Crystal  Symmetry  Functional  Result
In$_{2}$SeS  R3m  DFT-r2SCAN  shear modulus (VRH average) 21.72 GPa; Hill-averaged Young's modulus 56.40 GPa; stiffness matrix element C11 80.04 GPa; stiffness matrix element C12 36.55 GPa; stiffness matrix element C13 29.00 GPa; stiffness matrix element C33 71.67 GPa
MgPbSnS$_{3}$  P3m1  DFT-PBEsol  shear modulus (VRH average) 32.59 GPa; Hill-averaged Young's modulus 83.79 GPa; stiffness matrix element C11 100.7 GPa; stiffness matrix element C12 40.86 GPa; stiffness matrix element C13 50.38 GPa; stiffness matrix element C33 102.6 GPa
In$_{2}$Ga$_{2}$As$_{3}$Sb  Amm2  DFT-PBEsol  shear modulus (VRH average) 29.55 GPa; Hill-averaged Young's modulus 75.49 GPa; Hill-averaged Poisson ratio 0.277; empirically estimated Vickers hardness 4.462 GPa; polycrystalline longitudinal elastic wave velocity v$_{l}$ 4.164 km s⁻¹; polycrystalline shear wave velocity 2.312 km s⁻¹
ZnNi$_{2}$Cu$_{3}$  P6/mmm  PET-OMat-S (machine-learned potential)  shear modulus (VRH average) 61.92 GPa; Hill-averaged Young's modulus 161.3 GPa; stiffness matrix element C11 223.7 GPa; stiffness matrix element C12 104.3 GPa; stiffness matrix element C13 75.39 GPa; stiffness matrix element C33 266.2 GPa
Rb$_{2}$MnI$_{5}$Br  I4mm  SevenNet-l3i5 (machine-learned potential)  shear modulus (VRH average) 2.75 GPa; Hill-averaged Young's modulus 7.53 GPa; stiffness matrix element C11 13.15 GPa; stiffness matrix element C12 7.71 GPa; stiffness matrix element C13 8.50 GPa; stiffness matrix element C33 12.30 GPa
Y$_{3}$Sb$_{2}$Se  P-3m1  PET-OMat-S (machine-learned potential)  shear modulus (VRH average) 34.46 GPa; Hill-averaged Young's modulus 87.26 GPa; stiffness matrix element C11 104.9 GPa; stiffness matrix element C12 33.73 GPa; stiffness matrix element C13 47.69 GPa; stiffness matrix element C33 91.38 GPa
ZrGe2N4  R3m  PET-OMAD-S+D3(BJ) (machine-learned potential)  shear modulus (VRH average) 95.18 GPa; Hill-averaged Young's modulus 247.0 GPa; stiffness matrix element C11 357.8 GPa; stiffness matrix element C12 138.9 GPa; stiffness matrix element C13 128.6 GPa; stiffness matrix element C33 326.3 GPa
LiCa$_{2}$AgBr$_{6}$  R3  PET-MAD-S 1.6 (machine-learned potential)  shear modulus (VRH average) 10.89 GPa; Hill-averaged Young's modulus 28.85 GPa; stiffness matrix element C11 39.95 GPa; stiffness matrix element C12 20.71 GPa; stiffness matrix element C13 20.43 GPa; stiffness matrix element C33 43.39 GPa
Cu2TiAs2  P-3m1  MACE-MPA-0 (machine-learned potential)  shear modulus (VRH average) 38.85 GPa; Hill-averaged Young's modulus 103.2 GPa; stiffness matrix element C11 148.7 GPa; stiffness matrix element C12 71.47 GPa; stiffness matrix element C13 72.67 GPa; stiffness matrix element C33 169.1 GPa
MgPb$_{3}$Sn$_{2}$Se$_{6}$  P3m1  DFT-PBEsol  shear modulus (VRH average) 29.70 GPa; Hill-averaged Young's modulus 75.73 GPa; stiffness matrix element C11 90.85 GPa; stiffness matrix element C12 33.16 GPa; stiffness matrix element C13 43.33 GPa; stiffness matrix element C33 83.22 GPa
SrZnO2  R-3m  SevenNet-l3i5 (machine-learned potential)  shear modulus (VRH average) 14.75 GPa; Hill-averaged Young's modulus 40.94 GPa; stiffness matrix element C11 77.65 GPa; stiffness matrix element C12 31.34 GPa; stiffness matrix element C13 48.16 GPa; stiffness matrix element C33 191.3 GPa
Ca$_{3}$AlO  Pm-3m  MACE-MPA-0 (machine-learned potential)  shear modulus (VRH average) 29.80 GPa; Hill-averaged Young's modulus 74.29 GPa; stiffness matrix element C11 69.85 GPa; stiffness matrix element C12 38.27 GPa; stiffness matrix element C44 45.54 GPa; Hill-averaged Poisson ratio 0.246
CaPb$_{4}$Se$_{2}$S$_{3}$  C2/m  DFT-PBEsol  shear modulus (VRH average) 30.91 GPa; Hill-averaged Young's modulus 78.55 GPa; frequency of the highest optical mode at Γ in the computed cell 206.6 cm-1; E$_{mix}$ (ref. CaPb$_{4}$S$_{5}$ and CaPb$_{4}$Se$_{5}$, both I4/m) 7.435 meV atom⁻¹; Hill-averaged Poisson ratio 0.271; polycrystalline longitudinal elastic wave velocity v$_{l}$ 3.720 km s⁻¹
TiSnS$_{2}$Te$_{2}$  C2  PET-OMat-S (machine-learned potential)  shear modulus (VRH average) 3.61 GPa; Hill-averaged Young's modulus 8.69 GPa; Hill-averaged Poisson ratio 0.205; polycrystalline longitudinal elastic wave velocity v$_{l}$ 1.681 km s⁻¹; polycrystalline shear wave velocity 1.024 km s⁻¹; Debye characteristic temperature from elastic data 99.21 K
CdLa$_{2}$PbO$_{6}$  R3  DFT-PBEsol  shear modulus (VRH average) 35.66 GPa; Hill-averaged Young's modulus 95.86 GPa; stiffness matrix element C11 197.6 GPa; stiffness matrix element C12 120.9 GPa; stiffness matrix element C13 70.21 GPa
Ti$_{4}$AuIn$_{3}$  P4/mmm  SevenNet-l3i5 (machine-learned potential)  shear modulus (VRH average) 28.52 GPa; Hill-averaged Young's modulus 78.50 GPa; stiffness matrix element C11 130.8 GPa; stiffness matrix element C12 76.05 GPa; stiffness matrix element C13 100.5 GPa; stiffness matrix element C33 158.5 GPa
Ga$_{4}$P$_{2}$AsSb  Pmm2  DFT-PBEsol  shear modulus (VRH average) 43.42 GPa; Hill-averaged Young's modulus 108.0 GPa; Hill-averaged Poisson ratio 0.244; empirically estimated Vickers hardness 6.556 GPa; polycrystalline longitudinal elastic wave velocity v$_{l}$ 5.106 km s⁻¹
Ba3FeBi2O9  P-3m1  PET-OMat-S (machine-learned potential)  shear modulus (VRH average) 65.08 GPa; Hill-averaged Young's modulus 164.0 GPa; stiffness matrix element C11 199.2 GPa; stiffness matrix element C12 71.73 GPa; stiffness matrix element C13 70.71 GPa; stiffness matrix element C33 201.1 GPa
ScZrZn2  Fm-3m  MACE-MPA-0 (machine-learned potential)  shear modulus (VRH average) 45.04 GPa; Hill-averaged Young's modulus 113.1 GPa; stiffness matrix element C11 105.1 GPa; stiffness matrix element C12 63.24 GPa; stiffness matrix element C44 74.72 GPa; Hill-averaged Poisson ratio 0.256
ZrV$_{2}$N  P4/nmm  PET-OMAD-S (machine-learned potential)  shear modulus (VRH average) 69.52 GPa; Hill-averaged Young's modulus 187.0 GPa; stiffness matrix element C11 345.6 GPa; stiffness matrix element C12 158.4 GPa; stiffness matrix element C13 116.4 GPa; stiffness matrix element C33 340.5 GPa
YHAt$_{2}$  P6$_{3}$/mmc  rVV10  shear modulus (VRH average) 14.86 GPa; Hill-averaged Young's modulus 38.02 GPa; stiffness matrix element C11 74.75 GPa; stiffness matrix element C12 23.39 GPa; stiffness matrix element C13 10.28 GPa
V$_{6}$CuAu  Pm-3  MACE-MPA-0 (machine-learned potential)  shear modulus (VRH average) 43.36 GPa; Hill-averaged Young's modulus 117.3 GPa; stiffness matrix element C11 191.4 GPa; stiffness matrix element C12 103.6 GPa; stiffness matrix element C44 43.00 GPa; Hill-averaged Poisson ratio 0.353
HfTiAg2  P4mm  PET-MAD-S 1.6 (machine-learned potential)  shear modulus (VRH average) 48.40 GPa; Hill-averaged Young's modulus 128.6 GPa; stiffness matrix element C11 161.2 GPa; stiffness matrix element C12 121.7 GPa; stiffness matrix element C13 106.2 GPa; stiffness matrix element C33 144.5 GPa
MgCdGe$_{2}$Bi$_{3}$As  P1  PET-OMat-S (machine-learned potential)  shear modulus (VRH average) 11.84 GPa; Hill-averaged Young's modulus 31.75 GPa; frequency of the highest optical mode at Γ in the computed cell 273.2 cm-1; E$_{mix}$ (ref. MgCdGe$_{2}$As$_{4}$ and MgCdGe$_{2}$Bi$_{4}$, both I-4) 6.830 meV atom⁻¹; Hill-averaged Poisson ratio 0.341; polycrystalline longitudinal elastic wave velocity v$_{l}$ 2.822 km s⁻¹